DFT results

Q: What does r2SCAN give for a (110)-oriented film of Na2Te (about 8 Å thick, with Ag for the outermost Na)?
A: The conduction band minimum below the vacuum level is 4.88 eV.

Q: What does PBE give for a (11-20) slab of Al5PAs4 (R3m) (4.0 Å film)?
A: The conduction band minimum below the vacuum level is 3.71 eV.

Q: What does PBE give for a (100) slab of Ti2CaSrO6 (I-42m) (10.9 Å film)?
A: The conduction band minimum below the vacuum level is 3.57 eV.

Q: What does PBEsol give for a (11-20) slab of CrLiPBr (P3m1) (5.3 Å film)?
A: The conduction band minimum below the vacuum level is 4.40 eV.

Q: What does HSE06@PBE give for an isolated sheet of Sb2S3 (Pnma) (2 layers) (remark: doubtful: the step to a band edge, which was taken from another method's bands, may not hold here)?
A: The conduction band minimum below the vacuum level is 3.93 eV.

Task: estimate the PBEsol result for a (110) slab of ZrHfO4 (I4_1/a) (5.4 Å film).
Answer: conduction band minimum below the vacuum level 2.38 eV

Q: What does PBEsol give for a (11-20) slab of AlGa3As4 (P3m1) (6.0 Å film)?
A: The conduction band minimum below the vacuum level is 4.55 eV.

Task: estimate the HSE06 result for a (110) film of KF (about 11 Å thick, with Na for the outermost K).
Answer: conduction band minimum below the vacuum level 1.32 eV

Q: What does r²SCAN+D3(BJ) give for an isolated sheet of paraguanajuatite (Bi2Se3) (1 layer)?
A: The conduction band minimum below the vacuum level is 4.93 eV.

Task: estimate the PBE result for a (010) slab of AlIn2As2Sb (Imm2) (6.4 Å film).
Answer: conduction band minimum below the vacuum level 4.49 eV

Q: What does LDA give for the (001) surface of CsI (Fm-3m) (7.6 Å film)?
A: The conduction band minimum below the vacuum level is 1.06 eV.
In the lab, CsI (Pm-3m) shows an electron affinity of 0.1 eV.

Task: estimate the HSE06@PBE result for an isolated sheet of W3S5Te (Cm) (2 layers) (remark: doubtful).
Answer: conduction band minimum below the vacuum level 3.14 eV